DFT results

Crystal	System	Functional	Remark	Magnitude of the difference between its faces' vacuum levels [eV]
m-Hf0.5Zr0.5O2 (110) slab in vacuum (P21/c, 8 cation layers)	hafnium planes alternating with zirconium planes, each surface carrying 1 NH in place of 1 O per 38 Å² cell	LDA on r2SCAN+rVV10 geometries	not checked against measurements; sensitive to the arrangement of H	0.03